r²SCAN+rVV10 predicts that a top Hf atom (originally bonded to 6 F) carrying 1 acnac (the surface has 1 F fewer; acnac = 4-iminopent-2-en-2-olate) on HfF₄(100) facet (1.52 nm² surface cell) has a q_Bader(Hf) of 2.85 e, a total Bader charge on the ligands of -0.44 e, a displacement of the Hf atom away from the surface of 0.08 Å, a minimum Hf-surface bond length of 2.07 Å and a number of remaining Hf–surface bonds of 5.
r²SCAN+rVV10 predicts that an Ta(110) substrate with a pseudomorphic Zn coating has a lower principal misfit strain (positive if stretched) (against its own hcp (0001)) of 3.7 %, a higher principal misfit strain (positive if stretched) (against its own hcp (0001)) of 27.0 % and a lattice mismatch strain of the film against bcc (110) at the same volume per atom (positive if the film is stretched) of 7.9 %.
rev-vdW-DF2//r²SCAN+rVV10 predicts that pyrrolidine adsorbed on hydroxylated α-Al2O3(0001), with 15.3 bridging OH per nm² (coverage 0.73 × 10¹⁴ cm⁻², molecular state) (remark: not checked against measurements) has an adsorption energy, negative when adsorption is favourable of -0.67 eV.
r²SCAN on r²SCAN+rVV10 geometries gives a surface Si atom (bonded to 4 Si and Cl; 2.9 Å below the adsorbate-free surface's top heavy atom) beside intact adsorbed 1,3-dimethylimidazol-2-ylidene on Si(100)-(2×1), with one Cl on each dimer atom (coverage 0.85 per nm²) (remark: a bond of the surface opens) a Si Bader charge (ground state) of 0.54 e and a Bader charge of Si with the core hole (hole charge included) of -1.02 e.